Simulation summary

SrRh₂As₂ (No. 14); HSE06; average DOS within approximately ±0.4 eV of the Fermi level: 0.275 states/eV per atom
TiAl₂ (No. 141); HSEsol; average DOS within approximately ±0.4 eV of the Fermi level: 0.321 states/eV per atom
MgRh4ZnGa2 (P4/mmm), neutral Rh-on-Zn antisite, 32-atom cell; PBEsol; average DOS within approximately ±0.4 eV of the Fermi level: 0.449 states/eV per atom
Pd₃AgCu₂ (No. 164), neutral vacancy on the Pd sublattice (VPd) (next to 3 Ag, 3 Cu and 6 Pd), 54-atom simulation cell; PBEsol; average DOS within approximately ±0.4 eV of the Fermi level: 0.568 states/eV per atom
La₂Pd₃AuGa₄ (No. 115); PBEsol; average DOS within approximately ±0.4 eV of the Fermi level: 0.656 states/eV per atom
Ni₁₁AgZnSb₃ (No. 99); LDA; average DOS within approximately ±0.4 eV of the Fermi level: 0.804 states/eV per atom
La₅Ga₂Sn (No. 140), neutral vacancy on the La sublattice (VLa) (6-fold site), 32-atom simulation cell; MS0; average DOS within approximately ±0.4 eV of the Fermi level: 0.955 states/eV per atom
Ti2Ta2Ru3Cu (R3m); optB88-vdW; average DOS within approximately ±0.4 eV of the Fermi level: 0.816 states/eV per atom